Simulation summary

RuCu (space group P4/mmm) / MACE-MPA-0 (machine-learned potential) / VRH shear modulus G 60.40 GPa / Young's modulus (Voigt–Reuss–Hill average) 164.9 GPa / elastic modulus C11 285.9 GPa / elastic modulus C12 207.3 GPa / elastic modulus C13 163.8 GPa / elastic modulus C33 228.3 GPa
orthorhombic WMo6 (space group Fmmm) / EAM (force field) / VRH shear modulus G 128.9 GPa / Young's modulus (Voigt–Reuss–Hill average) 333.9 GPa / Poisson's ratio νH in the Hill approximation 0.295 / vL (polycrystal) 6.214 km/s / speed of sound (shear waves, polycrystal) 3.350 km/s / θD from elastic constants 444.8 K
Sr2TiBiO6 (space group P4/mmm) / MACE-MPA-0 (machine-learned potential) / VRH shear modulus G 71.75 GPa / Young's modulus (Voigt–Reuss–Hill average) 180.8 GPa / elastic modulus C11 255.2 GPa / elastic modulus C12 57.36 GPa / elastic modulus C13 57.98 GPa / elastic modulus C33 275.4 GPa
hexagonal FeCo2Pd (space group P-6m2) / PET-OMat-S (machine-learned potential) / VRH shear modulus G 49.34 GPa / Young's modulus (Voigt–Reuss–Hill average) 134.1 GPa / elastic modulus C11 229.9 GPa / elastic modulus C12 135.8 GPa / elastic modulus C13 105.4 GPa / elastic modulus C33 275.1 GPa